beta-Sn [I41/amd] by r2SCAN+rVV10 => magnetization M 0.00 Bohr magnetons per atom
TaNiPd4Au4 [C2/m, #12], (100) facet, treated as non-magnetic by r2SCAN => work function 4.77 eV
RhSeCl [R3m] by r2SCAN+rVV10 => volume per atom 20.8 Å³ per atom
AlGeSe3 [R-3, #148] by HSE06+D3 => calculated band gap 2.23 eV
Hf2S3 [Fddd, #70] by r2SCAN => formation energy -1.76 eV/atom
CsCl-type strontium oxide by DD-r2SCANH with spin-orbit coupling => calculated band gap 5.37 eV; vs lab value: SrO (Fm-3m): band gap 6.0 eV
Ti2CoRu2Si [P-3m1] by r2SCAN => modulus of rigidity (G) 93 GPa, modulus of elasticity 246 GPa
sinoite (disilicon dinitride oxide), (221) facet by PBEsol (remark: may be polar) => surface formation energy 2.45 J/m^2
BeGeAsP [Cc] by r2SCAN => formation energy -0.29 eV/atom
Sc3SeS2 [Immm, #71] by r2SCAN => volume per atom 18.6 Å³ per atom
CuAlSi2N4 [I-4] by r2SCAN+rVV10 => incompressibility 239 GPa
ThPt5Si [P4/mmm], (001) surface by r2SCAN => work function 5.26 eV
CaMgS2 [R-3m, #166] by r2SCAN => Eb (hydrogenic donor) 57.0 meV, donor Bohr radius 9.8 Å, effective static dielectric constant seen by a point charge 12.7
ErPt [P63/mmc, #194] by r2SCAN => incompressibility 115 GPa
MgCd2Se2S [Cmc21, #36] by r2SCAN+rVV10 => calculated band gap 1.96 eV
La7Gd9Si8O40 [P1, #1] by r2SCAN => mass density 6.17 g/cm^3, energy relative to the most stable decomposition products 2 meV atom⁻¹, cohesive energy 6.94 eV/atom
hcp Zn [P63/mmc] by r2SCAN+rVV10 => incompressibility 87 GPa; vs lab value: bulk modulus 61.459 GPa (isothermal)
MgTaCoOs [F-43m] by r2SCAN => largest site-resolved magnetic moment 1.02 μB, magnetisation μ0M 0.00 T, modulus of the electron spin polarization P(EF) 0.00 %, min(E_non-FM) − EFM -27 meV per magnetic atom
MoO(SO4) [P4/n, #85] by r2SCAN => largest site-resolved magnetic moment 1.25 μB, magnetisation μ0M 0.00 T, min(E_non-FM) − EFM -7 meV per magnetic atom
Zr3NbMoMnGe3 [P212121] by r2SCAN => formation energy -0.66 eV/atom
Cu2NiAl [I4/mmm] by PBEsol => magnetization M 0.00 Bohr magnetons per atom
InGeSe3 [P-31m] by r2SCAN+rVV10 => volume per atom 25.6 Å³ per atom
NiMnSn2O6 [R-3, #148] by r2SCAN+U => OER overpotential 0.58 V, reaction free energy of the OH* → O* step 1.81 eV, free energy of adsorption ΔG_ads of OH 0.92 eV
BaCu6CdIn6O14 [R-3, #148] by HSE06 => formation energy -1.27 eV/atom
Be9Al22Si9As40 [P2, #3], Ga_{Si} center by derived from HSE06, and from a hydrogen-like model (on r2SCAN's band mass), and from the study of a defect (r2SCAN, against HSE06's band edges) => formation energy of ionized Ga at the VBM -0.73 eV
potassium fluoride [P63/mmc, #194] by r2SCAN+rVV10 => calculated lowest direct bandgap 6.69 eV; vs lab value: KF (Fm-3m): band gap 11.0 eV
CsCl-type HfIr by PBEsol => magnetization M 0.00 Bohr magnetons per atom
alpha-zinc sulfate by an optimally tuned hybrid (PBE-based, with a spin-orbit correction) => calculated lowest direct band gap minus fundamental band gap from the optimally tuned hybrid 0.09 eV
Cs3BiO [Cm, #8], (10-1) facet by r2SCAN+rVV10 (remark: may be polar) => surface formation energy 0.30 J/m^2
CdBe3S4 [P21, #4] by r2SCAN+rVV10 => mass density 3.37 g/cm^3, energy relative to the most stable decomposition products 33 meV atom⁻¹, cohesive energy 4.25 eV/atom
Hf4MoC5 [C2/m] by r2SCAN => magnetization M 0.00 Bohr magnetons per atom
GaAl3Te6 [P1] by r2SCAN+rVV10 => calculated lowest direct bandgap 1.43 eV